Crystal & Symmetry & Method & Remark & Energy of mixing from AgCuSb and AgCuBi in the F-43m structure [meV/atom] \\
\hline
BiCu₄Ag₄Sb₃ & P4̄3m & r2SCAN+rVV10 & doubtful: it includes the strain energy of another functional's geometry & 0.415 \\
Bi₃Cu₄Ag₄Sb & P4̄3m & PBEsol+D3(BJ) & doubtful: it includes the strain energy of another functional's geometry & 0.454 \\